A surface Ir atom (bonded to 9 Ir, and to Cl of the adsorbate; level with the adsorbate-free surface's top heavy atom; one of 5 alike) beside reacted GeCl4 (split into Cl3Ge (on Ir) and Cl (on Ir)) on bare Ir(111) slab (coverage 0.98 per nm²) was studied in RPBE ΔSCF on r2SCAN+rVV10 geometries (remark: its lab check passed, but had no case like this; other products may be lower), where its binding energy of the Ir 4f7/2 photoemission line (zero at the Fermi level, calibrated using one measured line) equals 60.49 eV and its Ir 4f7/2 chemical shift referenced to the substrate's own Ir 4f7/2 line equals -0.32 eV.